Calculated properties

Si vacancy with 4 N in place of 4 C beside it near the interface of nitrided SiO2 on the polar faces of 4H-SiC, 3.2 Å into the 4H-SiC from interface 1, the Si face, (0001), of 4H-SiC against nitrided SiO2
functional: r²SCAN
remark: one site in one model; the defect moves or rebonds away from this site; its rebonding leaves an atom further out short of a bond; not checked against measurements
passivation reaction energy (negative if exothermic) exchanging atoms with N2 molecules and graphite (Fermi level at mid-gap of 4H-SiC): -12.52 eV